First-principles data

crystal  symmetry  functional  formation energy [eV/atom]
Mn3GeAs2  P63/mmc  DFT-r2SCAN  -0.3